DFT results

MS-PBEl predicts that Hf2TiTaN (P4/mmm) has a volume per atom of 16 Å^3/atom. DFT (r2SCAN) gives Fe2 La1 O6 Sr1 (Fm-3m, cubic) (remark: doubtful: the cell and its end members may not have kept one structure) an E<sub>mix</sub> (ref. SrFeO<sub>3</sub> and LaFeO<sub>3</sub>, both Pm-3m) of -45.14 meV/atom. r2SCAN+D3(BJ)+SOC predicts that Na2 S4 Sn1 Zn1 (I-42m, tetragonal) has an average electron effective mass of 0.28 m_e. r2SCAN+D3(BJ) gives CrSiTe3 (R-3) (+2.4% uniaxial strain along [1-100]) a mean strain normal to the load axis of -0.646 %. PBEsol+D3 gives orthorhombic cadmium stannate (+3.6% shear strain between [001] and [010]) (remark: without LO-TO splitting) a top zone-centre optical mode of 588 1/cm. hybrid DFT (HSE06) predicts that Cd1 Pb1 Sn2 Te4 (C2/m, monoclinic) has a calculated band gap of 0.3 eV. WC gives In3Al2As5 (R3m) (+4.5% uniaxial strain along [0001]) a calculated band gap of 0.0 eV. SCAN gives Ni6SnAs (P4/mmm) an electronic DOS in a window of about ±0.2 eV centered on the Fermi energy of 0.616 states/eV per atom. PBEsol+SOC predicts that Cs1 K1 Na2 Te2 (P4mm, tetragonal) (remark: doubtful: it includes the strain energy of another functional's geometry) has a formation enthalpy of -1.0 eV/atom. DFT (PBEsol) gives Pb2 Sn1 Sr1 Te4 (P4/mmm, tetragonal) a formation enthalpy of -0.7 eV/atom. DFT (PBEsol) predicts that S2 Se1 Te1 Zn4 (I-4, tetragonal) (+2% biaxial strain in the (100) plane, other dimensions held) has a low-frequency dielectric constant of 11. rVV10 gives F2 La1 S2 Sb1 (Pmn2<sub>1</sub>, orthorhombic) a harmonic mean of the directional hole effective masses of 1.331 m_e. r2SCAN+D3(BJ) predicts that CsMgTlF4 (I4mm) has a formation enthalpy of -3.1 eV/atom. r2SCAN+D3(BJ) predicts that Au1 Ba4 C2 Li1 O10 (I-42m, tetragonal) has a calculated band gap of 2.6 eV. DFT (r2SCAN) predicts that Ca2 Mg3 Pd2 (C2/m, monoclinic) (+1% biaxial strain in the (001) plane) has a calculated band gap of 0.0 eV. PET-OMAD-S (machine-learned potential) predicts that Ta2TiV2N5 (P3m1) has a Voigt–Reuss–Hill shear modulus of 208.1 GPa, an E<sub>VRH</sub> of 506.1 GPa, an elastic modulus C<sub>11</sub> of 561.7 GPa, an elastic modulus C<sub>12</sub> of 143.1 GPa, an elastic modulus C<sub>13</sub> of 138.4 GPa and an elastic modulus C<sub>33</sub> of 723.2 GPa.